{"compound": "orthorhombic In2Sr3Ge", "space_group": "No. 63", "method": "isotropic Eliashberg theory in r2SCAN", "superconducting temperature by isotropic Eliashberg theory [K]": 0.0}